First-principles data

| Compound | Symmetry | Theory | Computed energy gap [eV] | measured |
|---|---|---|---|---|
| AlSb | F-43m | DFT-PBE | 1.24 | band gap 1.65 eV (300 K) |